Simulation summary

crystal & system & functional & remark & result \\
\hline
amorphous SiO$_2$ surface bearing 4.1 OH groups per nm² & reaction O-H* + HfCp(NMe2)3 → O-Hf(C5H5)(NMe2)2* + HNMe2 (HfCp(NMe2)3 = (cyclopentadienyl)tris(dimethylamido)hafnium) at a full inhibitor layer of benzotriazole (bound by benzotriazole + OH* → C6H4N3* + H2O; 2.1 per nm²), less one molecule per cell,, 1.45 nm² slab cell, gas phase at 10 Pa & transition-state theory on rev-vdW-DF2//r2SCAN+rVV10 & not checked against measurements; from a constrained structure, not a true saddle; one patch of a glass that a learned potential made; the reference layer relaxed to a lower form; the slab has a lower form; with estimated vibrations & log10(net TOF / s⁻¹) at 150 °C, without competing reactions 3.3; log10(net TOF / s⁻¹) at 250 °C, without competing reactions 1.7; log10(net TOF / s⁻¹) at 350 °C, without competing reactions 0.7 \\
amorphous Si3N4 with 4.3 NH2 and 4.3 NH per nm² & reaction N-H* + Hf(MeCp)2Me(OMe) → N-Hf(MeCp)2Me* + MeOH (Hf(MeCp)2Me(OMe) = methoxo(methyl)bis(methylcyclopentadienyl)hafnium) at a full inhibitor layer of acetylacetone (enol) (bound by Hacac + NH2* → C5H7O2* + NH3; 3.4 per nm²), 1.16 nm² cell, gas at 10 Pa & transition-state theory on ωB97M-V//r2SCAN+rVV10 & not checked against measurements; from a constrained structure, not a true saddle; its edge-sharing tetrahedra may be unusually reactive; one patch of a glass that a learned potential made; the final products' energy is unknown; the slab has a lower form; with estimated vibrations & log10(net TOF / s⁻¹) at 150 °C, without competing reactions -96.2; log10(net TOF / s⁻¹) at 250 °C, without competing reactions -78.8; log10(net TOF / s⁻¹) at 350 °C, without competing reactions -66.9 \\
amorphous Al$_2$O$_3$ surface bearing 7.2 OH groups per nm² & reaction Hf(OiPr)4 → Hf(OiPr)3* + OiPr* (Hf(OiPr)4 = tetraisopropoxohafnium), 2.22 nm² slab cell, gas phase at 10 Pa & transition-state theory on r2SCAN+rVV10 & this method missed its lab check on sticking probabilities; a higher saddle may lie on the way; an unconfirmed saddle; includes a surface proton's move; one patch of a glass that a learned potential made; other bonds change too; the product can fall back, so it assumes a further step that takes 1 s; the saddle may be that of another motion; the slab has a lower form; with estimated vibrations & log10(net TOF / s⁻¹) at 150 °C, without competing reactions 2.2; log10(net TOF / s⁻¹) at 250 °C, without competing reactions 1.8; log10(net TOF / s⁻¹) at 350 °C, without competing reactions 1.5; log10(net TOF / s⁻¹) at 450 °C, without competing reactions 1.0 \\
pristine Ru(0001) & reaction [C4H10O3P]H* + MoCl5 → [C4H10O3P]MoCl4* + HCl at a full inhibitor layer of butylphosphonic acid (bound by BuPO3H2 → PC4H10O3* + ½ H2; 5.7 per nm²), 1.57 nm² slab cell, gas phase at 10 Pa & transition-state theory on r2SCAN+rVV10 & not checked against measurements; each molecule is taken to wait as the bound ion; from a constrained structure, not a true saddle; the adsorbed precursor is ionized, so this holds only at about one per cell; the final products' energy is unknown; the reference layer relaxed to a lower form; with estimated vibrations & log10(net TOF / s⁻¹) at 250 °C, without competing reactions -29.3; log10(net TOF / s⁻¹) at 400 °C, without competing reactions -20.4; log10(net TOF / s⁻¹) at 550 °C, without competing reactions -16.6 \\
pristine W(110) & reaction [C2H3O2]* + Zr(NMe2)4 → NMe2* + [C2H3O2]Zr(NMe2)3* (Zr(NMe2)4 = tetrakis(dimethylamido)zirconium) at a full inhibitor layer of acetic acid (bound by AcOH → C2H3O2* + ½ H2; 7.4 per nm²), 1.48 nm² slab cell, gas phase at 10 Pa & transition-state theory on optB88-vdW//r2SCAN+rVV10 & not checked against measurements; from a constrained structure, not a true saddle; the final products' energy is unknown; with estimated vibrations & log10(net TOF / s⁻¹) at 150 °C, without competing reactions -87.2; log10(net TOF / s⁻¹) at 250 °C, without competing reactions -71.9; log10(net TOF / s⁻¹) at 350 °C, without competing reactions -61.5 \\
amorphous HfO$_2$ surface bearing 6.7 OH groups per nm² & reaction O-H* + HfI4 → O-HfI3* + HI at a full inhibitor layer of butylphosphonic acid (bound by BuPO3H2 + OH* → PC4H10O3* + H2O; 3.3 per nm²), 1.19 nm² slab cell, gas phase at 10 Pa & transition-state theory on rev-vdW-DF2//r2SCAN+rVV10 & not checked against measurements; from a constrained structure, not a true saddle; one patch of a glass that a learned potential made; the true top may be higher; with estimated vibrations & log10(net TOF / s⁻¹) at 150 °C, without competing reactions -12.1; log10(net TOF / s⁻¹) at 250 °C, without competing reactions -10.2; log10(net TOF / s⁻¹) at 350 °C, without competing reactions -8.9 \\
pristine Mo(110) & reaction Mo(cht)(CO)3 → Mo(cht)(CO)3* (between the inhibitors; Mo(cht)(CO)3 = tricarbonyl(cycloheptatriene)molybdenum) at a full inhibitor layer of ethanol (bound by EtOH → C2H5O* + ½ H2; 5.9 per nm²), less one molecule per cell,, 1.54 nm² slab cell, gas phase at 10 Pa & transition-state theory on r2SCAN+rVV10 & not checked against measurements; from a constrained structure, not a true saddle; the inhibitors move aside, over an unknown barrier; the reference layer relaxed to a lower form; the top may be a constrained point on the way into the layer; with estimated vibrations & log10(net TOF / s⁻¹) at 150 °C, without competing reactions -9.4; log10(net TOF / s⁻¹) at 250 °C, without competing reactions -8.4; log10(net TOF / s⁻¹) at 350 °C, without competing reactions -7.7 \\
pristine (100) surface of TiN & reaction Hf(OiPr)4 → Hf(OiPr)3* + OiPr* (Hf(OiPr)4 = tetraisopropoxohafnium), 1.78 nm² slab cell, gas phase at 10 Pa & transition-state theory on r2SCAN+rVV10 & this method missed its lab check on sticking probabilities; the product can fall back, so it assumes a further step that takes 1 s; with estimated vibrations & log10(net TOF / s⁻¹) at 150 °C, without competing reactions -16.6; log10(net TOF / s⁻¹) at 250 °C, without competing reactions -13.6; log10(net TOF / s⁻¹) at 350 °C, without competing reactions -11.4; log10(net TOF / s⁻¹) at 450 °C, without competing reactions -9.9 \\
pristine Cu(111) & reaction Ru(tmm)(CO)3 → Ru(tmm)(CO)2* + CO* (Ru(tmm)(CO)3 = tricarbonyl(trimethylenemethane)ruthenium) at a full inhibitor layer of iodoethane (bound by EtI → C2H5* + I*; 2.7 per nm²), 1.48 nm² slab cell, gas phase at 10 Pa & transition-state theory on optB88-vdW//r2SCAN+rVV10 & not checked against measurements; from a constrained structure, not a true saddle; the product can fall back, so it assumes a further step that takes 1 s; with estimated vibrations & log10(net TOF / s⁻¹) at 150 °C, without competing reactions -14.8; log10(net TOF / s⁻¹) at 250 °C, without competing reactions -14.5; log10(net TOF / s⁻¹) at 350 °C, without competing reactions -14.3 \\